First-principles data

N12 predicts that Na2Li3SbO5 [Cm, No. 8] has a theoretical VBM–CBM gap of 2.7 eV.

r2SCAN+D3(BJ)-ATM predicts that the (001) surface plane of PdIn [P213, No. 198] (10.4 Å film) has a theoretical VBM–CBM gap of 0.0 eV. Experiment gives bulk PdIn (B2, Pm-3m) a band gap of 0 eV (a metal, no gap).